Computed values

Within HISS, a (11-20) slab of rhombohedral AlBiS2 in R-3m (5.2 Å thick film) (remark: doubtful: it includes the strain energy of another functional's geometry) is found to have a surface energy per unit area of 0.49 J/m2.